First-principles data

* V2WTi2C5 (R-3m): MACE-MPA-0 (machine-learned potential) (remark: without LO-TO splitting) highest phonon wavenumber at q = 0 (without LO–TO splitting) 677 cm⁻¹